Simulation summary

HSE06 gives C on O's site in B-Nb2O5 (C2/c) (on the 8f site with 2 Nb neighbours at a mean 1.94 Å) (remark: this charge state isn't settled) a r_min(C–Nb), charge state q = -2 of 1.84 Å and an off-center displacement of C (charge state -2) of 0.36 Å.